First-principles data

bare W(110), inhibitor layer of benzotriazole (bound by benzotriazole → C6H5N3*), 1.48 nm² cell
functional: r2SCAN+rVV10
remark: this method missed its lab check on layers' densities and losses; sensitive to the site
number of molecules per unit area at saturation (until sites run out or further molecules gain over 2.0 eV less than the first): 2.0 molecules per nm²